compound; case; functional; remark; result
amorphous SiO2 with 4.1 Si-CH3 per nm²; "Si atom (in a molecule with no bond to the surface; bonded to 3 O and C) of intact adsorbed Si(nPr)(OMe)3, coverage 0.69 per nm²"; PBEsol ΔSCF on r²SCAN+rVV10 geometries; "not checked against measurements; one small patch, and a learned potential made the glass"; core-level Si 2p3/2 binding-energy shift (relative to Si bonded to 3 O and C in gaseous Si(nPr)(OMe)3) -0.73 eV
a-HfO2 functionalized with OH at 6.7 groups/nm²; Si atom (bonded to 4 O, and to O of the surface) of intact adsorbed Si(OEt)4, θ = 0.84 nm⁻²; PBEsol ΔSCF on r²SCAN+rVV10 geometries; "not checked against measurements; one small patch, and a learned potential made the glass; a bond of the surface opens"; core-level Si 2p3/2 binding-energy shift (relative to Si bonded to 4 O in gaseous Si(OEt)4) -0.05 eV